First-principles data

Formula, Symmetry, System, Theory, Remark, Result
the aqueous equilibrium [ZrCl(OH)(H2O)6]²⁺ ⇌ [ZrCl(OH)2(H2O)3]⁺ + 2 H2O + H⁺, -, -, ωB97M-V/SMD//B3LYP-D4 with 12 explicit outer waters plus a DLPNO-CCSD(T) correction found without them, the same calculation in ωB97M-V/SMD missed its lab check; the method's mean absolute error on like measurements is 1.9 log units, acid dissociation constant (pKa) at 25 °C 0.4
the gas-phase dissociation AlCpCl2⁺ → AlCpCl⁺ + Cl, -, -, ωB97M-V//ωB97X-D3(BJ), not checked against measurements, dissociation energy at 0 K 1.78 eV
hydrolytic Si–N scission by the acid H3O⁺(aq) in a Si(NHSiH3)F2-NHSiH3 cluster representing silicon nitride, -, "1 M etchant, 3 more waters treated explicitly, associative channel", ωB97M-V/SMD//B3LYP-D4, this method missed its lab check, "free energy of the pre-reaction complex with respect to the isolated reactants at 25 °C 37.3 kJ/mol; Gibbs free energy of the first transition state (Si-O bond formation) relative to the separated reactants at 25 °C 59.0 kJ/mol; Gibbs free energy of the first intermediate (adduct) relative to the separated reactants at 25 °C 24.6 kJ/mol; second-intermediate free energy referenced to the free reactants (adduct, 25 °C) 25.8 kJ/mol; ΔG(separated reactants → Si-N cleavage TS3) at 25 °C 32.4 kJ/mol; ΔG(separated reactants → product complex) at 25 °C -42.2 kJ/mol"
a-InGaZnO4 at a low density of 5.24 g/cm³, -, "O atom (bonded to 1 Ga and 2 Zn; to 1 In, 1 Ga and 1 Zn without the defect; 3.14 Å from the defect) at interstitial H (charge -1; as a hydroxyl; nearest metals Zn at 2.4 Å, Zn at 2.5 Å, Zn at 2.6 Å, In at 3.1 Å and Ga at 3.3 Å)", DFT (r2SCAN), "not checked against measurements; a learned potential made the glass; metals trap two of the electrons, and in HSE06 such forms are almost never as stable as charge +1; includes a lasting rearrangement of the glass; without the cell's charged background, about 0.2 eV higher per unit of positive charge; with the core hole its sign may differ", "O 1s binding energy shift without final-state effects, relative to the O average in the defect-free film -0.79 eV; O 1s binding energy shift in the initial-state approximation, relative to the same atom without the defect -0.25 eV"
α-quartz SiO2, P3221, "Se on O's site, charge +1, spin 1/2, about C1 symmetry, nucleus: O with 2 Si at 1.60 to 1.63 Å, 2.96 Å from the atom with the most spin", PBEsol on HSE06 geometries, -, isotropic ¹⁷O HFCC -4.45 MHz; uniaxial hyperfine constant b of the oxygen-17 nucleus (A∥ = a + 2b) -5.40 MHz; ¹⁷O nuclear quadrupole coupling e²Qq/h -4.68 MHz; net spin within the atom's Voronoi cell 0.034 electrons
amorphous In-Zn oxide (In:Zn = 1:1), -, "O atom (bonded to 4 In; 3.24 Å from the defect) at interstitial H (charge +1; as a hydroxyl; nearest metals Zn at 2.5 Å, Zn at 2.5 Å, In at 2.8 Å, In at 2.9 Å and In at 3.1 Å)", DFT (r2SCAN), such values missed their lab check; a learned potential made the glass, ¹⁷O QCC (C_Q) -1.65 MHz; η_Q 0.29
clean and atomically smooth fcc Ir(110) surface, -, (1×1) surface cell, LAK + Boltzmann transport, the same calculation in r2SCAN missed its lab check, "surface diffuseness 1 − p (0 = fully specular) 0.482; ⟨Δρ·d⟩ per surface, average over current directions, thick film 3.42 μΩ cm nm; resistivity increase due to surface scattering times film thickness, per surface, for thick films carrying current along [1-10] 2.38 μΩ cm nm; resistivity increase due to surface scattering times film thickness, per surface, for thick films carrying current along [001] 4.45 μΩ cm nm; 1 - p, unrelaxed (0 for a specular surface) 0.470; (ρ_film − ρ_0)·t/2 for a thick film with two identical, totally diffuse surfaces 7.09 μΩ cm nm"
the aqueous cleavage of the Hf-N bond of Hf(NH2)3-NHHf(NH2)3 (a cluster model of a nitrogen-rich nitride of Hf) by water, -, "3 further explicit waters, in pure water, hydrolysis", r²SCAN-D4/SMD//B3LYP-D4, "this method missed its lab check; includes the metal's uptake of water; the metal may hold too few waters; forms with a further bridge, which can be much lower, were left out", "free energy of the pre-reaction complex with respect to the isolated reactants at 25 °C -402.1 kJ/mol; transition-state Gibbs energy with respect to the separated reactants (Hf–N scission, 25 °C) -358.0 kJ/mol; ΔG(separated reactants → product complex) at 25 °C -366.6 kJ/mol"
ceria (CeO2), Fm-3m, Al on Ce's site, DD-RSH-CAM, -, "closest aluminum–oxygen distance, charge state -1 1.79 Å; Δr(Al) from the lattice site, q = -1 0.85 Å"
adatom of S on free-standing monolayer WS2 (2H) under 2% biaxial compression, -, -, r²SCAN+rVV10, not checked against measurements, "charge-neutral formation energy, α-S reference 1.22 eV; formation energy of the neutral defect under W-rich conditions 2.47 eV; formation energy of the neutral defect under S-rich conditions 1.22 eV"
gas-phase dissociative ionization e⁻ + AlEt2Cl → AlEtCl⁺ + C2H5 + 2 e⁻, -, -, ωB97M-V//ωB97X-D3(BJ), not checked against measurements, thermochemical threshold E_th(0 K) 10.07 eV
amorphous Ga-Zn oxide (Ga:Zn = 1:2), -, "O atom (bonded to 1 Ga and 2 Zn at 1.80 to 1.94 Å) (the higher in coupling of 2 such), defect-free, quenched sample 2", LAK on r²SCAN geometries, such values missed their lab check; a learned potential made the glass, ¹⁷O QCC (C_Q) 4.91 MHz
"CN/δ-Ni2Si(100) (Ni-terminated, axes b < a < c)", -, -, r²SCAN+rVV10//rev-vdW-DF2, the same calculation in rev-vdW-DF2 missed its lab check, E_f [CH4(g)/NH3(g)/H2(g) reference] 2.12 eV
aqueous reaction of [Ag(H2O)5]⁺ with C3H4N2 to form [Ag(C3H4N2)(H2O)2]⁺ and 3 H2O, -, "ligand, in any protonation state: imidazole", LC-ωPBE-D3(BJ)/SMD//B3LYP-D4 with no outer waters, the same calculation in ωB97M-V/SMD missed its lab check; the method's mean absolute error on like measurements is 8.8 log units; a structure keeps a stray imaginary mode, lg K for complex formation at 25 °C 7.9
LaF3(0001) surface, -, "reaction La* + F* + HCOOH(g) → La(HCOO)* + HF(g) at a top La atom (originally bonded to 9 F), 1.33 nm² supercell", RPBE//r²SCAN+rVV10, not checked against measurements, ligand-uptake reaction energy 0.41 eV
baddeleyite-type hafnium(IV) oxide, -, "point defect Li_Hf, total magnetic moment 1 μB for q = -2 and 0 μB for q = -3", hybrid DFT (HSE06), one charge is never the lowest (negative U); such energies were too low in their lab check, vertical emission energy for radiative electron capture at charge state -2 2.83 eV
tetragonal (P42/nmc) Hf0.5Zr0.5O2 with Sc on 6.25% of the cation sites and W on 3.12% of the cation sites, -, "stress-free, one quasi-random Zr15Hf14Sc2WO64 cell", DFT (r2SCAN), not checked against measurements, shortest edge length of the pseudo-cubic unit cell 5.074 Å; intermediate-length cell edge in the pseudocubic setting 5.076 Å; longest edge of the pseudocubic cell 5.214 Å
homonuclear pair of neutral strontium atoms in isolation, -, "lowest state found, referenced to the free atoms", scalar-relativistic r²SCAN, not checked against measurements, interaction energy at a separation of 0.7 Å 723.4 eV; interaction energy at a separation of 0.8 Å 460.7 eV; interaction energy at a separation of 0.9 Å 305.6 eV; interaction energy at a separation of 1 Å 206.8 eV; interaction energy at a separation of 1.1 Å 142.9 eV; interaction energy at a separation of 1.2 Å 99.61 eV
TiN, Fm-3m, "in biaxial tension in (110), equal strains in the plane, free along its normal", RPBE, past the first instability in r2SCAN, mean in-plane Cauchy stress at a biaxial strain of 10% 38.4 GPa; mean in-plane Cauchy stress at a biaxial strain of 12% 42.8 GPa; mean in-plane Cauchy stress at a biaxial strain of 14% 46.4 GPa; mean in-plane Cauchy stress at a biaxial strain of 16% 49.1 GPa; mean in-plane Cauchy stress at a biaxial strain of 18% 51.1 GPa; mean in-plane Cauchy stress at a biaxial strain of 20% 52.5 GPa
Mo6SbS8, "R-3, No. 148", crystal structure from r2SCAN, LAK + Boltzmann transport with a constant relaxation time, the same calculation in r2SCAN missed its lab check on Hall coefficients for a constant mean free path; a component's sign depends on the scattering that is assumed; so anisotropic that a polycrystal's value can lie far from the mean, "ordinary Hall coefficient R_0 at 295 K in a weak field parallel to a (negative for electron-like carriers) 3.30 ×10⁻¹⁰ m³/C; low-field ordinary Hall coeff. (295 K, B ∥ c, n-type negative) -3.04 ×10⁻¹⁰ m³/C; 295 K ordinary Hall coeff. (low field, avg. over directions, − for electrons, + for holes) 1.19 ×10⁻¹⁰ m³/C"
*CH3C(CH3)NCCH3 → *CH3C(CH2)NCCH3 + *H on theta-CuAl2(001) (Al-terminated), -, -, harmonic transition-state theory on RPBE//rev-vdW-DF2, -, base-10 logarithm of the forward reaction rate constant in s⁻¹ at 200 °C 2.2; base-10 logarithm of the forward reaction rate constant in s⁻¹ at 300 °C 4.0; base-10 logarithm of the forward reaction rate constant in s⁻¹ at 400 °C 5.3; log10 of the reverse reaction rate per site in s⁻¹ at unit coverages and 300 °C 6.0
gas-phase dissociative ionization e⁻ + WOCl4(NCMe) → WOCl3(NCMe)⁺ + Cl + 2 e⁻, -, NCMe: acetonitrile, PBE0-D3(BJ)//ωB97X-D3(BJ), not checked against measurements, thermochemical threshold E_th(0 K) 9.97 eV
gaseous NbCl4(NCO), -, name: tetrachloro(isocyanato)niobium, binary-encounter-Bethe (BEB) theory on Hartree-Fock orbitals with an ωB97M-V threshold, not checked against measurements; Hartree-Fock's electronic state may differ from DFT's, electron-impact TICS at 12 eV 0.193 Å²; electron-impact TICS at 15 eV 1.51 Å²; electron-impact TICS at 20 eV 5.76 Å²; electron-impact TICS at 30 eV 12.1 Å²; electron-impact TICS at 50 eV 17.5 Å²; electron-impact TICS at 70 eV 18.9 Å²
amorphous Ga-Zn oxide (Ga:Zn = 1:5), -, "O atom (bonded to 4 Zn; 3.74 Å from the defect) at an O vacancy holding two H (charge +2; as one H on metal and a hydroxyl; the missing O was bonded to 4 Zn; nearest metals Zn at 2.1 Å, Zn at 2.2 Å, Zn at 2.3 Å, Zn at 2.8 Å and Zn at 3.7 Å)", HSE06 on r²SCAN geometries, such values missed their lab check; a learned potential made the glass, ¹⁷O QCC (C_Q) -3.39 MHz